Calculated properties

## pristine α-Al2O3(0001), C atom (bonded to 2 O, and to O of the surface) of intact adsorbed CO2, at a coverage of 0.73/nm²
r2SCAN on r2SCAN+rVV10 geometries results
atoms-in-molecules (AIM) charge on C in the ground state: 2.28 e

## wurtzite GaN (P63mc), Mn on Ga's site, net spin 2 μB at charge +2 and 3 μB at charge +1
r²SCAN results
remark: such energies were too low in their lab check
classical (Franck-Condon) emission energy for radiative electron capture at charge +2: 1.32 eV
vertical optical ionization energy, hole to the valence band, initial charge state +2: 1.04 eV

## beta-N4Si3, defect pair of antisite Si on the N sublattice and the N vacancy, charge +1, spin 1/2, on the N site with 3 Si at a mean 1.73 Å and the N site with 3 Si at a mean 1.74 Å, about C1 symmetry, nucleus: N with 3 Si at 1.71 to 1.73 Å, 1.73 Å from the atom with the most spin
r2SCAN on HSE06 geometries results
¹⁴N nuclear quadrupole coupling constant: -2.06 MHz
site spin magnetisation (Voronoi-cell integration): 0.051 electrons

## HCOOH + F → HCOO + HF reaction with all species adsorbed on Ru(0001)
harmonic transition-state theory on rev-vdW-DF2 results
remark: this method missed its lab check on barriers
log10 of the reverse rate constant in s⁻¹ at 300 °C, per site at unit coverages: 9.7

## one W atom filling a monovacancy 2.1 Å beneath the Cu(111) surface
rev-vdW-DF2 results
remark: this method missed its lab check on pure metals
formation energy of substitutional W on the Cu site (referenced to the elemental solids): 2.26 eV
energy of the impurity at this site relative to the same kind of site 4.1 Å deep (negative means more stable here): 0.10 eV

## Si adatom on MnP-structured RhSi(010) with mixed Rh–Si termination, ideal bulk termination
PBEsol results
remark: the same calculation in r2SCAN missed its lab check on pure metals' adatoms
migration energy along [100]: 1.12 eV
sum of formation and migration energies for diffusion along [100], stoichiometric composition at 300 °C: 1.51 eV
E_m (⊥ [100]): 1.21 eV
total activation energy of diffusion (E_form + E_mig), direction perpendicular to [100], stoichiometric crystal at 300 °C: 1.60 eV

## CuAu-I ordered As2GaIn (#115), antisite As on the Ga sublattice, atomically ordered alloy, global-minimum geometry for each charge state q
HSE06 results
remark: not checked against measurements
ΔE_f (q = +2, E_F = E_VBM) at a hydrostatic volume change ΔV/V_0 = -1.5%: 51 meV
ΔE_f (q = +2, E_F = E_VBM) at a hydrostatic volume change ΔV/V_0 = +1.5%: -51 meV
change in defect formation energy at -2% biaxial strain in the (001) plane for charge state +2, with the Fermi level at the VBM: 200 meV
change in defect formation energy at +2% biaxial strain in the (001) plane for charge state +2, with the Fermi level at the VBM: -122 meV
strain-induced shift in formation energy, uniaxial stress along tetragonal [100], -1% strain, q = +2, E_F = E_VBM: 125 meV
strain-induced shift in formation energy, uniaxial stress along tetragonal [100], +1% strain, q = +2, E_F = E_VBM: 23 meV

## substitutional Br at the Sc site 0.2 Å below the Al/Sc-terminated Al3Sc(111) surface, Br does not stay on-site when relaxed
RPBE on rescaled rev-vdW-DF2 geometries results
remark: the same calculation in rev-vdW-DF2 missed its lab check on pure metals
E_f(Br_Sc) vs. HBr(g) − 0.5 H2(g) and solid Sc: 0.96 eV
energy of the impurity at this site relative to the same kind of site 4.9 Å deep (negative means more stable here): -3.93 eV